[r²SCAN] H_O (one H on an O site) in amorphous In-W-Zn oxide with In:W:Zn = 3:1:2, defect charge -1, In–H bond of 1.74 Å, H to nearest O 2.43 Å (remark: a learned potential made the glass; this method's wavenumbers just missed their lab check): frequency of the highest harmonic H mode = 1700 cm^-1, Bader charge of H = -0.37 e